{"formula": "K4MgP2", "sg": "R-3m", "xc": "r2SCAN meta-GGA", "density [g/cm³]": 1.57, "energy above competing phases [meV/atom]": 78, "cohesive energy [eV/atom]": 2.17}
{"formula": "RbMnBr3", "sg": "P63/mmc", "xc": "r2SCAN meta-GGA", "energy of formation [eV/atom]": -1.6}
{"formula": "CuBeS2", "sg": "I-42d", "xc": "r2SCAN meta-GGA", "energy of formation [eV/atom]": -0.7}
{"formula": "LiAg2BiNiO5", "sg": "C2/m", "xc": "r²SCAN+U", "energy of formation [eV/atom]": -1.0}